Calculated properties

According to HSE06, interstitial H in zinc-blende GaP (space group F-43m) (charge 0, spin 1/2, about C3v symmetry, nucleus: P with 4 Ga at 2.36 to 2.37 Å, 2.37 Å from the atom with the most spin, mean of 3 alike) (remark: this charge is never the stable one; the isotropic part lacks core polarization) has a principal ³¹P hyperfine value (smallest in size) of 63.1 MHz, a principal ³¹P hyperfine value (middle in size) of 65.1 MHz and a principal ³¹P hyperfine value (largest in size) of 98.2 MHz.